Simulation summary

Crystal	Space group	Case	Functional	Remark	Calculated band gap [eV]
LiMgAs	F-43m	-	HSE	-	1.96
Fe-Cu-In compound FeCu4In	F-43m, no. 216	-	GGA-PBEsol	not the ground state	0.00
As1 Cs1 Ga1 H1	P3m1, no. 156	-	r²SCAN	-	1.29
SrCa4Mg	P4/mmm	-	HSE	-	0.00
Ba2 Cd2 O2 Se1 Te1	P3m1, no. 156	-	r²SCAN+D3(BJ)	-	1.36
Al1 Ba1 Ga3 O8 Sr1	P3, no. 143	-	GW (G0W0@r²SCAN)	-	5.56
BaScGaTe4	P-42m	on the lattice of BaAlGaTe4	LDA	-	1.59
tantalum titanium nitride Ta4TiN5	P-6m2, no. 187	-	HISS	-	0.00
Mo4AlSiN2	P-6m2	on the lattice of Ti4AlSiN2	HSE	-	0.00
magnesium cadmium zinc telluride MgCd2ZnTe4	Pmm2, no. 25	-	GW (G0W0@HSE06)	-	2.37
titanium palladium antimonide Ti6PdSb2	P-62m, no. 189	-	HSE	-	0.00
magnesium lead tin selenide MgPb2SnSe4	C2/m, no. 12	at a pressure of 2 GPa	GLLB-SC	-	0.69